First-principles data

Ir2CoZn in R3m, (11-20) surface, 8.1 Å film
functional: BEEF-vdW
workfunction: 4.72 eV

Al2CoRh in Fm-3m, #225, (110) face, 4.1 Å thick layer
functional: WC
workfunction: 4.84 eV

PtV7 in I4/mmm, #139, (100) face, 10.5 Å thick layer
functional: TASK
workfunction: 4.42 eV

InSbSe3, Pb-for-In substitution (PbIn) in a sheet, 25% Pb-doped
functional: hybrid DFT (HSE06)
remark: doubtful
workfunction: 5.57 eV

Lu2Pt in Pnma, #62, (010) face, 9.2 Å thick layer
functional: DFT-PBEsol
workfunction: 3.36 eV

Co2Se2Tl in I4/mmm, #139, (101) face, 10.9 Å thick layer
functional: DFT (LDA)
workfunction: 4.64 eV

NaRhSe2 in R-3m, #166, (11-20) face, 3.8 Å thick layer
functional: DFT (r2SCAN)
workfunction: 4.30 eV

CPRu2Y in Cmcm, #63, (100) face, 5.6 Å thick layer
functional: SOGGA
workfunction: 4.04 eV

Cu2GeTe3, (010) film, about 13 Å thick
functional: DFT (r2SCAN)
workfunction: 4.65 eV

MgRu5Y6 in Immm, #71, (001) face, 21.6 Å thick layer
functional: mBEEF
workfunction: 3.47 eV

La4In2O in I4/mmm, (100) surface, 7.3 Å film
functional: r2SCAN+D3(BJ)
workfunction: 2.70 eV

Mg8Pd2Sn3 in Cmmm, #65, (100) face, 13.0 Å thick layer
functional: optB86b-vdW
workfunction: 3.98 eV

Al5Ni4Ru in P4/mmm, #123, (101) face, 11.4 Å thick layer
functional: OFR2
workfunction: 4.35 eV

AlInZr2 in P4/mmm, #123, (110) face, 6.5 Å thick layer
functional: TASK
remark: doubtful: the run may have ended in a false, metastable or unconverged electronic or spin state
workfunction: 3.45 eV

L12 Mn3Sb, (111) face, 4.3 Å thick layer
functional: r2SCAN+rVV10
workfunction: 3.98 eV

AlAu2Ca2, (100) film, roughly 15 angstroms thick, using the ordered phase's crystallographic axes, outermost gold atoms replaced by silver
functional: hybrid DFT (HSE06)
workfunction: 2.81 eV

Al9NbTi2 in Immm, #71, (001) face, 11.5 Å thick layer
functional: DFT (r2SCAN)
workfunction: 4.45 eV

Ga3Mg2Pd2 in C2/m, #12, (001) face, 18.6 Å thick layer
functional: WC
workfunction: 4.09 eV

Pt2SSe3, Sb-for-Se substitution (SbSe) (site 5 of 6) in a sheet, 5.56% Sb-doped
functional: optB88-vdW
remark: doubtful
workfunction: 5.87 eV

BMg2 in P-3m1, #164, (11-20) face, 9.4 Å thick layer
functional: DFT (r2SCAN)
workfunction: 3.83 eV

Au3GeSc4 in R-3m, #166, (10-10) face, 6.8 Å thick layer
functional: r2SCAN+SOC
workfunction: 3.47 eV

trinickel boride in Cmcm, #63, (100) face, 4.1 Å thick layer
functional: DFT (r2SCAN)
workfunction: 4.77 eV

BaIrRhB2 in I-4m2, (100) surface, 7.8 Å film
functional: MS-B86bl
workfunction: 3.51 eV

AuCoIn2Sb2 in R-3m, #166, (11-20) face, 4.4 Å thick layer
functional: r2SCAN+rVV10
workfunction: 4.44 eV